compound	space group	system	method	result
thortveitite-type scandium pyrosilicate	-	Er substitutional on Sc (Er_Sc), 1 of 8 replaced	HSE06 hybrid DFT	computed HOMO-LUMO energy gap ΔEHL 6.509 eV; total spin moment ms of the cell 3 μB; highest spin magnetic moment among all atomic sites 2.962 μB
In3PdSc4	P4/mmm	(110) facet, slab thickness = 7.0 Å	HSE06 hybrid DFT	E_vac − EF 3.93 eV
In3PtY4	-	(110) film, slab thickness of about 10 Å, indexed in the ordered cell, Y atoms nearest the surface replaced with Lu	DFT (PBEsol)	mean distance to the closest neighbouring atom 3.033 Å; vertical distance between the top and bottom atoms 7.516 Å; substituent–host NN distance in the slab 2.810 Å
Ti4ZrSe10	P-3m1	-	rVV10	electronic density of states near the Fermi level (within about 0.4 eV) 0.404 states/eV per atom